Simulation summary

Task: estimate the PW6B95-D3(BJ)//ωB97X-D3(BJ) result for the vapor-phase ligand metathesis of In(CH3)3 with AlH3 giving InH(CH3)2 and AlH2(CH3) (remark: not checked against measurements).
Answer: enthalpy of reaction at 298 K -25.1 kJ/mol